Crystal & System & Method & Remark & Result \\
\hline
polar orthorhombic (Pca21) ZrO2 with Y on 12.5% of the cation sites and compensating vacancies on 3.12% of the O sites & (111) film at 0% biaxial strain, one quasi-random Zr28Y4O62 cell, single domain, axis 1 the long one and 3 along the polarization as counted from fluorite & DFT-LDA & not checked against measurements; a more distorted form of the stress-free polar phase is lower & C11 329 GPa; C22 376 GPa; C33 386 GPa; C23 142 GPa; C13 129 GPa; C12 154 GPa \\
wurtzite GaN doped with 33.3% La on the cation sites & stress-free, one quasi-random Ga32La16N48 cell, single domain & r2SCAN+rVV10 & not checked against measurements & C11 174 GPa; C12 101 GPa; C13 102 GPa; C33 211 GPa; C44 34 GPa \\
wurtzite AlN with Li on 2.08% of the cation sites and Hf on 4.17% of the cation sites & stress-free, one quasi-random Al45Hf2LiN48 cell, single domain & DFT (r2SCAN) & not checked against measurements & C11 380 GPa; C12 136 GPa; C13 110 GPa; C33 340 GPa; C44 116 GPa \\
polar orthorhombic (Pca21) HfO2 with Gd on 6.25% of the cation sites and compensating vacancies on 1.56% of the O sites & (001) film at +1% biaxial strain, one quasi-random Hf30Gd2O63 cell, single domain, axis 1 the long one and 3 along the polarization as counted from fluorite & DFT (r2SCAN) & not checked against measurements & C11 298 GPa; C22 378 GPa; C33 371 GPa; C23 117 GPa; C13 86 GPa; C12 106 GPa \\
cation–anion codoped Pca2₁ Hf0.5Zr0.5O2 (Sc on 6.25% of cation sites, F on 3.12% of anion sites) & stress-free, one quasi-random Hf15Zr15Sc2O62F2 cell, single domain, axis 1 the long one and 3 along the polarization as counted from fluorite & r2SCAN+rVV10 & not checked against measurements & C11 388 GPa; C22 395 GPa; C33 388 GPa; C23 129 GPa; C13 113 GPa; C12 149 GPa \\
polar orthorhombic (Pca21) ZrO2 with Lu on 6.25% of the cation sites and Nb on 6.25% of the cation sites & stress-free, one quasi-random Zr28Lu2Nb2O64 cell, single domain, axis 1 the long one and 3 along the polarization as counted from fluorite & DFT-LDA & not checked against measurements & C11 394 GPa; C22 387 GPa; C33 367 GPa; C23 132 GPa; C13 126 GPa; C12 162 GPa \\
orthorhombic Pca2₁ HfO2 & (011) film at +3% biaxial strain, single domain, axis 1 the long one and 3 along the polarization as counted from fluorite & r2SCAN+rVV10 & not checked against measurements & C11 185 GPa; C22 362 GPa; C33 361 GPa; C23 101 GPa; C13 28 GPa; C12 65 GPa \\
wurtzite AlN doped with 8.33% Y on the cation sites & (0001) film at 0% biaxial strain, one quasi-random Al44Y4N48 cell, single domain & DFT-LDA & not checked against measurements & C11 349 GPa; C12 146 GPa; C13 121 GPa; C33 315 GPa; C44 104 GPa \\